harmonic transition-state theory on rev-vdW-DF2 run on Ir(CH₂CHCH₂)₃(ads) → Ir(CH₂CHCH₂)₂(ads) + CH₂CHCH₂(ads) on O-covered Ir(111), initial O coverage 5.0 atoms nm⁻², surface cell area 1.61 nm² (remark: this method missed its lab check on clean surfaces' barriers; DFT didn't follow the whole path; may be too fast, as any rise to the separated fragments isn't counted) finished: log10 of the forward rate constant in s⁻¹ (200 °C) = 9.9, log10 of the forward rate constant in s⁻¹ (300 °C) = 10.4, log10 of the forward rate constant in s⁻¹ (400 °C) = 10.8